Calculated properties

At the DFT-r2SCAN level, the HfSi–GaP (001) interface shows an interfacial energy γ of 0.660 J/m2.

At the DFT-r2SCAN level, InZr2SnTe2 in #115 shows a bulk modulus B_0 of 88 GPa.

According to r²SCAN+rVV10 with HSE06 band edges, Fm-3m LiF(100) on P63mc ZnS(10-10) [4H polytype] has a valence-band offset (LiF minus ZnS) of -3.77 eV and a conduction-band offset (LiF minus ZnS) of 4.64 eV.

At the r²SCAN+rVV10 with HSE06 band edges level, Im-3m Fe(110) on F-43m GaN(110), fit 2 (remark: this method failed a lab check: a barrier's change between two metals on one substrate) shows an n-type SBH of 0.698 eV and a p-type SBH of 2.31 eV. Measurements on Fe on GaN find a Schottky barrier for electrons of 0.85 eV (chemically cleaned, air-exposed surface, I-V).

According to r²SCAN+rVV10, Ta4CN in #149 has a magnetic moment of 0.00 μ_B/atom.

According to r²SCAN+rVV10, cubic ScSb (100)/cubic BaS (100) has a minimum distance across the interface d_min of 2.54 Å and a potential step due to the interface dipole of 1.15 eV.

According to r²SCAN+rVV10 with HSE06 band edges, zinc-blende AlSb (110) covered by cubic AuZn (110) (remark: this method failed a lab check: a barrier's change between two metals on one substrate) has an n-type SBH of 0.916 eV and a p-type SBH of 0.638 eV.

According to DFT-r2SCAN, Ti6Ga3N2 in P63/mcm has an E_form of -0.99 eV per atom.

According to r²SCAN+rVV10 with HSE06 band edges, tetragonal Cs2HgO2 (001) covered by tetragonal BaS3 (001) has a valence-band offset (BaS3 minus Cs2HgO2) of -1.48 eV and a conduction-band offset (BaS3 minus Cs2HgO2) of -2.43 eV.

At the r²SCAN+rVV10 with HSE06 band edges level, rock-salt MgO (100) covered by cubic YPt3 (111), lattice match 2 (remark: this method failed a lab check: a barrier's change between two metals on one substrate) shows an n-type SBH of 3.46 eV and a p-type SBH of 3.23 eV.

According to r²SCAN+rVV10, AlB2-type YSi2 (10-10)/rock-salt PaAs (100) has an interfacial work of separation of 1.59 J/m2, a minimum distance across the interface d_min of 2.74 Å and a work function difference (YSi2 minus PaAs) of 1.29 eV.

According to DFT-HSE06, CaCdHf2O6 in #26 has a calculated energy gap of 4.84 eV.

According to r²SCAN+rVV10, Sc6GaBi in #123 has a magnetic moment of 0.67 μ_B/atom.

According to r²SCAN+rVV10, double-layer TaS2 has a normal stiffness K_n of 70.5 GPa/nm, an interfacial shear stiffness of 22.9 GPa/nm and a spacing between the closest atomic planes of the two layers of 2.99 Å.

According to r²SCAN+rVV10, Al2Si3C4O in Cmc21 has a G-modulus of 148 GPa and a Young's modulus of 357 GPa.

According to r²SCAN+rVV10 with HSE06 band edges, P42/mnm ZnF2(101) on P212121 BaSiO3(001) has a valence-band offset (ZnF2 minus BaSiO3) of -0.896 eV and a conduction-band offset (ZnF2 minus BaSiO3) of -1.20 eV.